The point defect V_O[0] (next to 3 Sc) in Sc₂ZnO₄ (space group R3m) (28-atom supercell, referenced to the pure elements) was studied in GGA-PBE, where its energy of formation equals 5.97 eV.